{"formula": "bare amorphous HfO2", "case": "HfCl4 adsorbed on a full inhibitor layer of aniline (bound by aniline → C6H6N* + H*; 1.7 per nm²), 1.19 nm² cell", "xc": "r2SCAN+rVV10", "remark": "not checked against measurements; one patch of a glass that a learned potential made", "molecular adsorption energy (negative if bound) [eV]": -2.36}
{"formula": "bare TiN(100) slab", "case": "Mo(CO)6 adsorbed on a full inhibitor layer of ethanethiol (bound by EtSH → C2H5S* + ½ H2; 5.0 per nm²), less one molecule per cell,, 1.78 nm² surface unit cell", "xc": "r2SCAN+rVV10", "remark": "not checked against measurements", "molecular adsorption energy (negative if bound) [eV]": -0.72}
{"formula": "bare Ru(0001)", "case": "bis(ethylcyclopentadienyl)ruthenium adsorbed on a full inhibitor layer of phenol (bound by phenol → C6H5O* + ½ H2; 2.5 per nm²), less one molecule per cell,, 1.57 nm² cell", "xc": "optB88-vdW//r2SCAN+rVV10", "remark": "not checked against measurements", "molecular adsorption energy (negative if bound) [eV]": -1.14}
{"formula": "clean platinum (111) surface", "case": "MoCl5 adsorbed on a full inhibitor layer of butanethiol (bound by BuSH → C4H9S* + ½ H2; 5.4 per nm²), 1.67 nm² surface unit cell", "xc": "optB88-vdW//r2SCAN+rVV10", "remark": "not checked against measurements; the adsorbed precursor is ionized, so this holds only at about one per cell", "molecular adsorption energy (negative if bound) [eV]": -1.38}
{"formula": "clean tungsten (110) surface", "case": "bis(ethylbenzene)molybdenum adsorbed on a full inhibitor layer of aniline (bound by aniline → C6H6N* + ½ H2; 2.7 per nm²), less one molecule per cell,, 1.48 nm² surface unit cell", "xc": "optB88-vdW//r2SCAN+rVV10", "remark": "not checked against measurements; a structure isn't fully relaxed; crowded by its periodic images", "molecular adsorption energy (negative if bound) [eV]": -1.20}
{"formula": "bare Cu(100)", "case": "bis(ethylcyclopentadienyl)ruthenium adsorbed on a full inhibitor layer of butanethiol (bound by BuSH → C4H9S* + ½ H2; 5.9 per nm²), less one molecule per cell,, 1.01 nm² cell", "xc": "rev-vdW-DF2//r2SCAN+rVV10", "remark": "not checked against measurements; crowded by its periodic images; the reference layer relaxed to a lower form", "molecular adsorption energy (negative if bound) [eV]": -0.64}
{"formula": "amorphous Si₃N₄, surface groups: 4.3 NH₂/nm² + 4.3 NH/nm²", "case": "HfCl4 adsorbed on a full inhibitor layer of phenol (bound by phenol → C6H5O* + H*; 1.7 per nm²), less one molecule per cell,, 1.16 nm² surface unit cell", "xc": "HSE06-D3(BJ)//r2SCAN+rVV10", "remark": "not checked against measurements; one patch of a glass that a learned potential made; the slab has a lower form", "molecular adsorption energy (negative if bound) [eV]": -2.24}
{"formula": "native oxide of molybdenum, modeled as amorphous MoO₃ with 4.1 OH per nm²", "case": "tricarbonyl(trimethylenemethane)ruthenium adsorbed on a full inhibitor layer of aniline (bound by aniline + OH* → C6H6N* + H2O; 2.7 per nm²), 1.46 nm² surface unit cell", "xc": "HSE06-D3(BJ)//r2SCAN+rVV10", "remark": "not checked against measurements; one patch of a glass that a learned potential made", "molecular adsorption energy (negative if bound) [eV]": -0.86}
{"formula": "wurtzite CoO(0001) with 5.7 bridging OH per nm² (a model of cobalt's native oxide), carrying the product of Ru(dmbd)(CO)3 → Ru(dmbd)(CO)2* + CO", "case": "H2 adsorbed, 1.40 nm² surface unit cell", "xc": "optB88-vdW//r2SCAN+rVV10", "remark": "not checked against measurements; this method nearly closes the oxide's gap", "molecular adsorption energy (negative if bound) [eV]": -0.10}
{"formula": "a-Al₂O₃ (7.2 OH/nm²)", "case": "MoCl5 adsorbed on a full inhibitor layer of pinacolborane (bound by HBpin + H* → BC6H12O2* + H2; 2.7 per nm²), less one molecule per cell,, 1.11 nm² surface unit cell", "xc": "HSE06-D3(BJ)//r2SCAN+rVV10", "remark": "not checked against measurements; includes a rearrangement of the surface; one patch of a glass that a learned potential made; the slab has a lower form", "molecular adsorption energy (negative if bound) [eV]": -1.47}
{"formula": "clean cobalt (0001) surface", "case": "MoO2Cl2 adsorbed on a full inhibitor layer of butylphosphonic acid (bound by BuPO3H2 → PC4H10O3* + ½ H2; 5.4 per nm²), less one molecule per cell,, 1.47 nm² surface unit cell", "xc": "r2SCAN+rVV10", "remark": "not checked against measurements; it binds more strongly between the inhibitors", "molecular adsorption energy (negative if bound) [eV]": -0.65}
{"formula": "OH-terminated hexagonal La₂O₃(0001) at a coverage of 10.0 OH nm⁻²", "case": "bis(ethylcyclopentadienyl)ruthenium adsorbed on a full inhibitor layer of aniline (bound by aniline + OH* → C6H6N* + H2O; 3.3 per nm²), 1.20 nm² surface unit cell", "xc": "rev-vdW-DF2//r2SCAN+rVV10", "remark": "not checked against measurements; the slab has a lower form; the surface has many forms, and lower ones may exist", "molecular adsorption energy (negative if bound) [eV]": -0.69}
{"formula": "amorphous TiO2 with 4.1 OH per nm², carrying the product of O-H* + MoO2Br2 → O-MoO2Br* + HBr", "case": "H2 adsorbed, 1.46 nm² cell", "xc": "ωB97M-V//r2SCAN+rVV10", "remark": "not checked against measurements; one patch of a glass that a learned potential made; the precursor's own reaction is doubtful", "molecular adsorption energy (negative if bound) [eV]": -0.11}
{"formula": "amorphous InGaZnO₄ with 6.9 OH per nm², carrying the product of O-H* + MoOCl₄ → O-MoOCl₃* + HCl", "case": "H2 adsorbed, 1.16 nm² surface unit cell", "xc": "r2SCAN+rVV10", "remark": "not checked against measurements; one patch of a glass that a learned potential made; the precursor's own reaction is doubtful; the reference surface relaxed to a lower form; the slab has a lower form", "molecular adsorption energy (negative if bound) [eV]": -0.12}
{"formula": "a-SiO₂ (4.1 OH/nm²)", "case": "bis(ethylcyclopentadienyl)ruthenium adsorbed on a full inhibitor layer of benzoic acid (bound by PhCOOH + OH* → C7H5O2* + H2O; 3.4 per nm²), 1.45 nm² surface unit cell", "xc": "rev-vdW-DF2//r2SCAN+rVV10", "remark": "not checked against measurements; one patch of a glass that a learned potential made; the slab has a lower form", "molecular adsorption energy (negative if bound) [eV]": -0.69}
{"formula": "bare C54-phase TiSi₂(001)", "case": "MoCl5 adsorbed on a full inhibitor layer of ethanol (bound by EtOH → C2H5O* + H*; 5.1 per nm²), 1.57 nm² surface unit cell", "xc": "optB88-vdW//r2SCAN+rVV10", "remark": "not checked against measurements; the adsorbed precursor is ionized, so this holds only at about one per cell; the slab has a lower form", "molecular adsorption energy (negative if bound) [eV]": -1.45}
{"formula": "amorphous WO3 with 4.1 OH per nm² (a model of tungsten's native oxide), carrying the product of O-H* + MoO2Br2 → O-MoO2Br* + HBr", "case": "H2 adsorbed, 1.46 nm² cell", "xc": "HSE06-D3(BJ)//r2SCAN+rVV10", "remark": "not checked against measurements; one patch of a glass that a learned potential made", "molecular adsorption energy (negative if bound) [eV]": -0.15}
{"formula": "(0001)-oriented wurtzite ZnO with a hydroxyl-terminated surface carrying 5.6 bridged OH groups/nm²", "case": "MoO2Cl2 adsorbed on a full inhibitor layer of aniline (bound by aniline + OH* → C6H6N* + H2O; 4.9 per nm²), 1.44 nm² surface unit cell", "xc": "r2SCAN+rVV10", "remark": "not checked against measurements; the polar slab has an unscreened field", "molecular adsorption energy (negative if bound) [eV]": -0.38}
{"formula": "Si(100)-(2×1), with one OH and one H on each dimer, and every OH on the same side of the row", "case": "MoOCl4 adsorbed, 1.18 nm² cell", "xc": "r2SCAN+rVV10", "remark": "not checked against measurements; an electron probably moves on adsorption", "molecular adsorption energy (negative if bound) [eV]": -1.31}
{"formula": "clean c-TaN(100), distorted", "case": "3-hexyne adsorbed, 1.54 nm² surface unit cell", "xc": "RPBE//r2SCAN+rVV10", "remark": "not checked against measurements; a structure isn't fully relaxed; its electronic state is in doubt; the ideal slab's distortion is peculiar to this cell", "molecular adsorption energy (negative if bound) [eV]": -0.94}
{"formula": "clean molybdenum (110) surface", "case": "MoO2Cl2 adsorbed on a full inhibitor layer of 1-octanethiol (bound by OctSH → C8H17S* + ½ H2; 5.9 per nm²), less one molecule per cell,, 1.54 nm² surface unit cell", "xc": "optB88-vdW//r2SCAN+rVV10", "remark": "not checked against measurements; it binds more strongly between the inhibitors; the adsorbed precursor has a lower state, perhaps behind a barrier; the reference layer relaxed to a lower form", "molecular adsorption energy (negative if bound) [eV]": -0.77}